Simulation summary

Ta3Al4 (space group I4/mmm)
functional: PET-OMAD-S (machine-learned potential)
frequency of the lowest Γ-point optical mode (negative values denote imaginary frequencies): 81.22 cm^-1

WMn2Ge (space group P4/mmm), +1.5% biaxial strain in the (001) plane
functional: SevenNet-0 (machine-learned potential)
remark: doubtful: it relaxed to a cell whose proportions differ from the given one's by over 8%
mean atomic volume: 13.5 Å^3/atom

Cr3Fe5 (space group Cmmm), (001) in-plane biaxial strain of -1%
functional: mBEEF
remark: doubtful
magnetic moment: 0.67 Bohr magnetons per atom

Sr2InBi5 (space group Cmmm)
functional: PET-MAD-S 1.6 (machine-learned potential)
polycrystalline shear modulus in the Voigt-Reuss-Hill approximation: 10.56 GPa
Young's modulus (Voigt–Reuss–Hill average): 29.22 GPa
total energy with respect to the I4/mmm structure: 3.82 meV atom⁻¹
Poisson's ratio from the Hill-averaged bulk and shear moduli: 0.384
polycrystalline longitudinal sound velocity: 2.530 km/s
aggregate shear-wave velocity VS: 1.098 km/s

TiWMn4 (space group F-43m)
functional: MACE-MPA-0 (machine-learned potential)
remark: without LO-TO splitting
highest phonon wavenumber at q = 0 (without LO–TO splitting): 283 cm^-1

PdTaF6 (space group Fm-3m)
functional: rMS-RPBEl
remark: doubtful: it includes the strain energy of another functional's geometry
enthalpy of formation: -2.28 eV per atom

AgZnNbO4 (space group I-4)
functional: HSE
computed minimum vertical band gap: 4.385 eV

Na2H4GaO4Cl (space group P4/nmm)
functional: AM05
computed band gap: 4.28 eV

Li2RaGeSe4 (space group I-42m), ε_[100] = -0.8%, uniaxial
functional: r²SCAN
mean atomic volume: 26.8 Å^3/atom

Zr2GaB (space group R-3m)
functional: HISS
computed band gap: 0.00 eV

Ta2CN (space group P4/mmm)
functional: GGA-PBEsol
mean atomic volume: 10.7 Å^3/atom

InGaB4 (space group Immm)
functional: r²SCAN
DOS within ~0.2 eV of EF: 0.205 states/eV per atom